Within DFT-r2SCAN, the recoil ejection of Si(SiH)F2 from the surface of H-terminated Si(111) (one H per surface Si) after addition of 1.7 HF per nm² (outward momentum normal to the surface imparted to the entire Si(SiH)F2 moiety, attached via 3 Si–Si bonds with its Si lying 2.98 Å beneath the topmost atom, 1.15 nm² simulation cell, 0 K) is found to have a mean length of its Si-Si bonds to the surface (before the kick) of 2.35 Å, a Si-Si bond length within the group (before the kick) of 2.33 Å, a mean Si-F bond length within the group (before the kick) of 1.60 Å, a Si-H bond length within the group (before the kick) of 1.48 Å and a total Bader charge of the group (before the kick) of -0.12 e.